Computed values

Crystal	Case	Theory	Remark	Result
non-crystalline SiO2 carrying 4.1 OH per nm² of surface	N atom (in a molecule with no bond to the surface; bonded to 2 H and C; accepting an H bond from O) of intact adsorbed aniline, θ = 0.69 nm⁻²	r2SCAN ΔSCF on r2SCAN+rVV10 geometries	its lab check passed, but had no case like this; one small patch, and a learned potential made the glass; the surface is metastable, as it has a lower form	N 1s binding energy (referenced to the vacuum level of the adsorbate-free surface, calibrated to one measured line) 405.30 eV
β-Si3N4(0001) with 6.0 NH2 and 6.0 NH per nm²	surface N atom (bonded to 2 H and Si, and to Sn of the adsorbate; donating 2 H bonds to N; 0.1 Å below the adsorbate-free surface's top heavy atom) beside intact adsorbed SnCl4, coverage 0.67 per nm²	r2SCAN ΔSCF on r2SCAN+rVV10 geometries	its lab check passed, but had no case like this	N 1s binding energy (referenced to the vacuum level of the adsorbate-free surface, calibrated to one measured line) 403.07 eV; N 1s chemical shift referenced to the substrate's own N 1s line 2.65 eV; ΔBE_initial(N 1s) vs. substrate peak 2.40 eV; final-state (screening) contribution to the N 1s binding energy shift from the substrate line 0.25 eV